| Compound | Symmetry | Case | Functional | Remark | Result |
|---|---|---|---|---|---|
| amorphous Ga-Zn oxide (Ga:Zn = 1:1) | - | O atom (bonded to 2 Ga and 2 Zn; to 2 Ga and 1 Zn without the defect; 3.90 Å from the defect) at an O vacancy (charge +2; the missing O was bonded to 2 Ga and 1 Zn; nearest metals Zn at 1.8 Å, Ga at 2.0 Å, Ga at 2.4 Å, Ga at 3.0 Å and Zn at 3.2 Å) | LAK on r²SCAN geometries | such values missed their lab check; a learned potential made the glass | ¹⁷O quadrupolar coupling constant C_Q 2.33 MHz |
| OH/H-terminated AlN(10-10) (one OH on each surface Al, one H on each surface N) | - | band of the symmetric C-H stretch of CH3 bonded to Si (3 modes per cell) at the reacting site after the step O-H* + SiMe3(NMe2) → O-SiMe3* + HNMe2, supercell cross-section 0.9 nm² | GGA-PBEsol | not checked against measurements; the product may have lower forms | infrared intensity per cell for polarization perpendicular to the surface 2.3 km/mol |
| polar o-HfO2 co-doped on the cation sublattice with Y (3.12%) and P (3.12%) | - | fully relaxed (zero stress), one Hf30YPO64 SQS realization, single ferroelectric domain, Voigt axes 1 ∥ long lattice vector and 3 ∥ P counted from fluorite | LDA | not checked against measurements | piezoelectric coefficient e33 -1.29 C/m2; piezoelectric coefficient e31 -1.35 C/m2; piezoelectric coefficient e32 -1.35 C/m2; piezoelectric coefficient e15 -0.12 C/m2; piezoelectric coefficient e24 0.72 C/m2 |
| aluminum trifluoride (AlF3) | - | F primary knock-on atom (PKA), 176-atom α-AlF3 supercell at 0 K, 2-fold Al-coordinated recoil atom, direction ≈ [10-10] + 3°, 49° to the nearest bond, b = 0.3 Å for the F atom 5.0 Å ahead | r²SCAN molecular dynamics | - | maximum excursion d_max of the primary knock-on atom (PKA) following a recoil of 29.7 eV 4.50 Å |
| bare Ta(110) substrate | - | ordered monolayer of the alcohol C8H18O (R-OH → RO* + ½ H2, R = octyl), molecular coverage 4.35 nm⁻², 1 per periodic cell | rev-vdW-DF2 | this kind of calculation missed its lab check; such tilts were far too large | tail-group tilt (from surface normal) 36 degrees |
| clean Si(100) p(2×2) with buckled dimers | - | reaction AlEt3 → AlEt2* + Et* (dissociative adsorption), slab area 1.18 nm² per cell | r²SCAN+rVV10 | its k-points omit Γ, so the gap may be too wide | highest occupied level of the slab relative to the vacuum level before the reaction -5.35 eV; slab LUMO energy relative to vacuum before the reaction step -4.90 eV |
| amorphous In-Ga-Zn-O (In:Ga:Zn = 3:2:1) | - | In atom (bonded to 5 O at 2.06 to 2.47 Å), defect-free quenched configuration #8 | LAK on r²SCAN geometries | such values missed their lab check, which had only other elements; a learned potential made the glass | quadrupole coupling constant C_Q of ¹¹⁵In -125 MHz |
| monoclinic gallia | - | aluminum–beryllium complex (AlGa–BeGa), q = 0, S = 1/2, 4-fold and 6-fold coordinated Ga sites with mean O–Ga distances of 1.84 and 2.00 Å, approximate C1 symmetry | DD-PBE0 on HSE06 geometries | - | net unpaired spin on all aluminum atoms combined 0.00 electrons; net unpaired spin on all beryllium atoms combined -0.01 electrons; net unpaired spin on all gallium atoms combined -0.02 electrons; net unpaired spin on all oxygen atoms combined 1.02 electrons |
| reaction Rh(Me-amd)(CO)* → Rh(Me-amd)* + CO* on Si-terminated MnP-type RhSi(011) (axes b < a < c) precovered with 15.2 Si per nm² | - | 1.58 nm² cell, Me-amd: N,N'-dimethylacetamidinate | optB88-vdW//rev-vdW-DF2 | this method puts whole depositions too far uphill; the surface itself rearranges; an adsorbed state may be short-lived | ΔE_r (each adsorbed species calculated separately) 0.52 eV |
| B2H6 on Ge(100)(2×1) with a single OH and a single H on each dimer, the OH groups aligned on one side of the row | - | molecular adsorption, coverage 0.78 nm⁻² | r²SCAN+rVV10 | not checked against measurements | adsorption energy E_ads (negative = exothermic) -0.31 eV |
| HZO (HfZrO4) | Pc | aluminum–carbon complex (AlZr–CO), polar orthorhombic phase, Hf and Zr in alternate (001) planes, charge 0, spin 1/2, on the O site with 1 Hf and 2 Zr at a mean 2.11 Å, about C1 symmetry, nucleus: Hf with 7 O at 2.03 to 2.84 Å and 1 C at 2.31 Å, 2.31 Å from the atom with the most spin | r²SCAN on HSE06 geometries | the isotropic part lacks core polarization | ¹⁷⁷Hf Fermi contact hyperfine interaction -31.8 MHz; ¹⁷⁷Hf anisotropic hyperfine parameter b (A∥ = a + 2b) 0.43 MHz |
| gas-phase reaction Hf(CH3O)3Cp + SiH(OSiH3)3 → Hf(Si(OSiH3)3)(CH3O)3 + CpH | - | second reactant: a molecular model of a hydride; surface modeled: silica | r²SCAN-D4//ωB97X-D3(BJ) | not checked against measurements | enthalpy change from reactants to products at 298 K 178.1 kJ/mol |
| ML HfSe2 atop polar ML CuInP2Se6 | - | (√3×√3)R30° on (1×1), polar layer strained to fit, with HfSe2 on its Cu-bearing face and its dipole pointing toward that face | rev-vdW-DF2 | not checked against measurements; sensitive to the choice of valence shells | interlayer binding energy 19.44 meV/Å^2; vdW gap d_vdW (atomic plane to atomic plane) 3.120 Å |
| GaSb | F-43m | under a constant hydrostatic pressure of 8 GPa, in shear on (111) along [11-2], other stresses relaxed, stress and strain counted from the hydrostatic state | GGA-PBEsol | - | true shear stress at a shear strain of 21% 2.26 GPa |
| C_i at the asymmetric Σ27 GB of fcc Ir, (1 -4 1)/(-11 -4 5), θ = 35.4° | - | number 105 of 148 candidate sites, most stable first, ranked by a machine-learned force field, solute areal density 1.06 nm⁻² | PBEsol + spin-orbit coupling + Landauer transport | the same calculation in r2SCAN missed its lab check on pure metals' clean boundaries | change in specific resistance relative to the clean grain boundary 0.057 fΩ m²; resistance–area product (RA) 0.706 fΩ m²; mean electron reflectance with the (1 -4 1) grain as the incident side 57.8 %; mean electron reflectance with the (-11 -4 5) grain as the incident side 57.5 %; areal Landauer conductance 0.8174 ×10¹⁵ S/m² |
| unpassivated (110) face of rutile-structured TiO2 | - | ordered monolayer of the thiol C12H23F3S (R-SH → RS* + H*, R = 12,12,12-trifluorododecyl, H* on a surface anion), molecular coverage 3.49 nm⁻², 2 per periodic cell | BEEF-vdW on rev-vdW-DF2 geometries | this kind of calculation missed its lab check; sensitive to the slab's thickness; such changes were mostly too negative | work function shift relative to the uncoated surface, from the vacuum potential step in the absence of band bending 0.59 eV |
| gaseous Rh(N(CH3)2)(C2H4)2 | - | - | ωB97X-D3(BJ) | - | permanent dipole moment 0.78 D |
| carbon substituting for hafnium near the interface of amorphous HfO2 on amorphous SiO2 | - | interface 2, depth 0.1 Å into a-SiO2, 7 oxygen neighbors | HSE | one site in one model; this method missed its lab check | Fermi contact coupling of 177Hf at the atom carrying the most spin, charge state -1 65.6 MHz |
| wurtzite beryllia | - | iron substitutional on beryllium (FeBe) | r²SCAN | - | shortest Fe–O separation, defect charge -2 1.93 Å; displacement of Fe from the lattice site in charge state -2 0.21 Å; shortest Fe–O separation, defect charge -3 1.89 Å; displacement of Fe from the lattice site in charge state -3 0.32 Å |
| SrTiO3 glass | - | reaction Ti-O + H2 → Ti-H + H-O of one molecule with one Ti-O bond, at one 1.84 Å bond picked for a low product, with the attacked Ti bonded to 5 O, and the leaving O to 1 Ti and 4 Sr at angles of 89°, 95°, 105° and 159° to the bond | r²SCAN+rVV10 | barely checked against measurements; a learned potential made the glass; other bonds change too; probably about 0.2 eV too low, to judge by coupled cluster on molecules; the search is unsure in glasses with a metal; reducing the cations instead may be far more favourable; the attacked bond doesn't fully break | ΔE‡ (relative to the separated gas molecule and glass) 1.19 eV |
| amorphous InGaZnO4 with 6.9 OH per nm² | - | band of the bend of OH bonded to Ga (one mode per cell) at the reacting site after the step O-SiH3* + H2O → O-SiH2(OH)* + H2 (earlier: SiH3(NiPr2) binds at O-H and loses NiPr2 as HNiPr2), 1.2 nm² cell | GGA-PBEsol | such values missed their lab check in r2SCAN+rVV10; one small patch, and a learned potential made the glass; the product may have lower forms | harmonic frequency ω 824 cm⁻¹ |
| 3C-silicon carbide | - | missing carbon atom (VC), total spin moment of 0 μB in the +2 charge state and 1 μB in the +1 charge state | r²SCAN | such values missed their lab check | reorganisation energy λ for q = +2, starting at the q = +1 equilibrium geometry 0.56 eV; S_HR in charge state +2, from the geometry of charge state +1 12; accepting-mode phonon energy ħΩ for charge state +2, along the +2/+1 configuration coordinate 41 meV; accepting-mode phonon energy ħΩ for charge state +1, along the +2/+1 configuration coordinate 38 meV; luminescence band width at 0 K for capture of a hole by the defect with charge +1 0.40 eV |
| iron interstitial in hydrogenated SiCN glass, 39 at.% hydrogen | - | charge state +2, averaged over the lowest-energy site in each cell | r²SCAN | this method missed its lab check; the glass is a bond-switching model | distance from Fe to its nearest neighbor 1.94 Å |
| Mn diffusion along the coincidence interface of Cu(111) with two sheets of graphene | - | matched at 12:13 surface cells, rotated by 16.1°, graphene strained by -1.5% and -1.5% | r²SCAN+rVV10 | the same calculation in r2SCAN missed its lab check; an idealized interface | segregation energy referenced to the solute's lowest-energy site in bulk Cu (negative values favor segregation) -0.08 eV |